- YScGa₆Al₄N₁₂ in C2: PBEsol (remark: doubtful: it relaxed to a cell whose proportions differ from the given one's by over 8%) hole eff. mass (directional harmonic avg.) 1.930 m_0, median energy of optical transitions 6.679 eV, mixing enthalpy with respect to C222 YGa₃Al₂N₆ and C222 ScGa₃Al₂N₆ 2.099 meV atom⁻¹